Computed values

A C atom (in C3H9Si; bonded to 3 H and Si; one of 3 alike) of the adsorbed product of the step O-H* + SiMe3(NMe2) → O-SiMe3* + HNMe2 on low-cristobalite SiO2 (101) facet carrying trimethylsilyloxy groups at 2.4/nm² and OH at 2.4/nm² (adsorbed at an areal density of 0.61/nm²) was studied in r²SCAN+rVV10 (remark: one of several forms of this termination; the product may have lower forms), where its d(C–H) equals 1.09 Å, its d(C–Si) equals 1.86 Å and its height along the surface normal, measured from the adsorbate-free slab's topmost heavy atom equals -0.9 Å.
A C atom (bonded to 3 H and Si; one of 3 alike) of intact adsorbed SiMe3Cl on bare Si(100), with buckled dimers (p(2×2)) (coverage 0.85 per nm²) was studied in r²SCAN+rVV10 (remark: at best metastable, as a reacted form is lower), where its d(C–H) equals 1.09 Å, its d(C–Si) equals 1.85 Å and its height along the surface normal, measured from the adsorbate-free slab's topmost heavy atom equals 3.4 Å.